Simulation summary

Q: What does r2SCAN+rVV10//rev-vdW-DF2 give for the reaction Pt(MeCp)(CH3)3* → Pt(MeCp)(CH3)2* + CH3* on Pt(111) (remark: the same calculation in rev-vdW-DF2 missed its lab check; only an estimate, as no saddle converged)?
A: The activation barrier from the adsorbed reactant is 0.66 eV and the energy of the transition state relative to the gas-phase reactant is -1.21 eV.

Q: What does r2SCAN on HSE06 geometries give for the Y_Al defect in w-aluminium nitride (charge +1, spin 1/2, about Cs symmetry, nucleus: Al with 4 N at 1.85 to 1.91 Å, 1.91 Å from the atom with the most spin, mean of 2 alike)?
A: The quadrupole coupling eQVzz/h of ²⁷Al is 6.86 MHz and the net spin on the atom (in its Voronoi cell) is -0.006 electrons.

Task: estimate the rev-vdW-DF2 result for a supported Pd_4 cluster on NH2- and NH-covered β-Si3N4(10-10) (4.5 and 4.5 per nm², respectively) (lowest-energy geometry found, no chemical reaction with the support) (remark: the same calculation in r2SCAN+rVV10 missed its lab check).
Answer: energy per atom relative to the bulk metal 1.64 eV, binding energy per atom against free atoms (positive if bound) 2.39 eV and energy to split into adsorbed clusters of 2 and 2 atoms 1.94 eV

Q: What does rev-vdW-DF2//r2SCAN+rVV10 give for the removal of one surface atom as SiF2(g) on Si(111), with one F on each top Si atom, after adsorbing 3.5 F per nm² (1.15 nm² cell) (remark: not checked against measurements; a rebuilt layer, which a real surface needn't reach; an upper bound)?
A: The removal energy (at the easiest site found, with any ligands taken from the surface) is 1.91 eV.

Q: What does DD-RSH-CAM give for the Cd_Nb defect in ζ-diniobium pentoxide?
A: The distance from the Cd atom to its nearest neighbour, O (charge -2) is 2.15 Å, the displacement of the Cd atom from the lattice site (charge -2) is 0.15 Å, the distance from the Cd atom to its nearest neighbour, O (charge -3) is 2.13 Å and the displacement of the Cd atom from the lattice site (charge -3) is 0.09 Å.

Q: What does r2SCAN-D4//ωB97X-D3(BJ) give for the gas-phase dissociation MgCp2(OH2) → MgCp(OH2) + Cp (remark: not checked against measurements)?
A: The bond dissociation energy at 0 K is 3.23 eV.

Q: What does r2SCAN+rVV10 on rescaled rev-vdW-DF2 geometries give for outward diffusion of O at the Si-terminated hexagonal MoSi2(10-11) surface (1.4 O atoms/nm², from its most stable site 2.15 to 4.3 Å deep to that up to 2.15 Å deep) (remark: not checked against measurements; not the effective barrier, as the route passes a lower minimum that would trap the atom)?
A: The energy of the saddle point relative to the starting site (without zero-point energy) is 0.37 eV.

Task: estimate the rev-vdW-DF2 result for the reaction Rh(Me-amd)(CO)2(g) + O2(g) → Rh(s) + CH3NC(CH3)NCH2(g) + 2 CO2(g) + 1/2 H2(g) (Me-amd: N,N'-dimethylacetamidinate) (remark: this method missed its lab check, putting depositions too far uphill).
Answer: electronic reaction energy -3.90 eV, reaction free energy with each gas at 1 bar (200 °C) -4.80 eV, reaction free energy with each gas at 1 bar (300 °C) -4.96 eV and reaction free energy with each gas at 1 bar (400 °C) -5.12 eV

Q: What does TASK give for an O vacancy near the interface of the (001) face of monoclinic ZrO2 on amorphous SiO2 (distance to interface 2 = 0.6 Å, in a-SiO2, nearest neighbors 1 × Si, 1 × Zr) (remark: one site in one model; not converged with the cell's size; the same calculation in HSE06 missed its lab check)?
A: The effective correlation energy U (charge +1) is -1.22 eV.

Q: What does LDA give for antipolar orthorhombic (Pbca) Hf0.5Zr0.5O2 with Ga on 3.12% of the cation sites and P on 3.12% of the cation sites (stress-free, one quasi-random Hf15Zr15GaPO64 cell) (remark: not checked against measurements)?
A: The shortest edge of the pseudocubic cell is 4.966 Å, the middle edge of the pseudocubic cell is 5.024 Å and the longest edge of the pseudocubic cell is 5.190 Å.

Q: What does r²SCAN give for the La_Zr–Y_Zr center in baddeleyite (zirconium(IV) oxide) (charge 0, atom: Y with 7 O at 2.13 to 2.47 Å, part of the defect)?
A: The Bader charge of Y (ground state) is 2.21 e.

Task: estimate the HSE06 result for Hf on Al's site next to interstitial H in θ-Al2O3 in C2/m (in its lowest form at each charge) (remark: the pair may not be bound; not checked against measurements).
Answer: transition level above valence band (+2/0) 3.43 eV, pressure coefficient of the transition level's height above the valence band (+2/0) -2 meV/GPa and pressure coefficient of the transition level's depth below the conduction band (+2/0) 48 meV/GPa